First-principles data

| crystal | symmetry | theory | result |
|---|---|---|---|
| Au1 La2 Pd4 Sn3 | No. 115 | DFT (r2SCAN) | principal component of the electric field gradient at the lanthanum site -2.96 ×10²¹ V/m²; asymmetry parameter of the electric field gradient at La 0.34; La quadrupolar coupling magnitude 14.7 MHz; highest zero-field quadrupole resonance frequency of the La nuclei 3.12 MHz |
| Ni2Fe3Nb(PO4)6 | R3 | hybrid DFT (HSE06) | calculated smallest direct gap 4.05 eV |
| Ni2 Sc2 Zn1 | No. 127 | DFT (r2SCAN) | Sc 3d orbital occupancy per atom 2.0; EF-referenced center of mass of the occupied Sc 3d partial DOS -2.16 eV; Ni 3d orbital occupancy per atom 8.9; EF-referenced center of mass of the occupied Ni 3d partial DOS -2.11 eV; Zn 3d orbital occupancy per atom 10; EF-referenced center of mass of the occupied Zn 3d partial DOS -7.22 eV |
| Cl6 Li2 Pa1 | No. 136 | DFT (r2SCAN) | calculated smallest direct gap 1.32 eV; calculated energy gap including spin-orbit interaction 1.08 eV |
| As1 C1 Y4 | No. 15 | r2SCAN+rVV10 | volume 26 Å³/atom |
| Tl3Pb2SbS6 | C2/m | r2SCAN + spin-orbit coupling | SOC-induced valence-band spin splitting 0.00 meV; linear-in-k valence-band spin-splitting parameter 0.00 eV Å; spin splitting ΔCB 0.00 meV; coefficient α of the linear-in-k spin splitting in the conduction band 0.00 eV Å |
| Y2ScAuC | P4/mmm | DFT (r2SCAN) | absorptive part of the interband relative permittivity at 3 eV 8.7; absorptive part of the interband relative permittivity at 5 eV 7.8 |
| Mn3 Ta5 | No. 123 | DFT (r2SCAN) | volume 15 Å³/atom |
| Au2 Ca1 P2 Sr1 | No. 164 | DFT (r2SCAN) | DOS(EF) 0.045 per eV per atom |
| Hf1 In1 O6 Sr2 | No. 14 | DFT (r2SCAN) | resistivity–mean free path product along the worst axis 41.1 ×10⁻¹⁶ Ω m²; degree of transport spin polarisation -100 % |
| orthorhombic lithium tetrahydroborate | - | GW (G₀W₀@r2SCAN) | calculated bandgap energy 10.6 eV |
| Ag1 Al1 Ga1 | No. 156 | DFT (r2SCAN) | B0 90 GPa |